Computed values

Task: estimate the r2SCAN result for AlB2-type MgB₂ (space group P6/mmm, #191) (+4.5% shear strain between [1-100] and [11-20]) (remark: without LO-TO splitting).
Answer: highest Γ-point phonon frequency 708 cm-1

Q: What does LDA+U give for trigonal SrV₂PdSe₈ (space group P3̄, #147)?
A: The elastic constant C33 is 67.29 GPa, the elastic constant C44 is 20.34 GPa, the νH is 0.356, the longitudinal wave speed cL in a polycrystal is 3.504 km s⁻¹, the polycrystalline shear wave velocity is 1.655 km s⁻¹ and the Debye temperature (elastic) is 195.1 K.